Simulation summary

We ran DFT-PBEsol on TaAlLi₄O₆ (space group Amm2, #38) and found that its softest optical mode frequency at q = 0 (negative if unstable) is 147.0 1/cm and its mean clamped-ion dielectric constant is 3.347.